Simulation summary

La2FeAlO6 (space group C2/m, no. 12), Cd_{Fe}, 1 out of 4 by GGA-PBEsol (remark: not the ground state; doubtful: two programs disagree under PBEsol) → net magnetic moment of the simulation cell (spin only) 13.9 μB